Sc₂CuS (Cmcm, No. 63), (001) slab, 11.2-Å-thick slab | HSEsol | density of states within about 0.2 eV of the Fermi level: 0.394 states/eV per atom